Computed values

| crystal | case | theory | remark | water coverage [H2O per nm²] |
|---|---|---|---|---|
| the (001) surface of antipolar orthorhombic (Pbca) Hf0.5Zr0.5O2 | long axis a, with water at a chemical potential of -1.5 eV from a free molecule's energy at 0 K, lowest termination found | r2SCAN+rVV10 | not checked against measurements | 3.8 |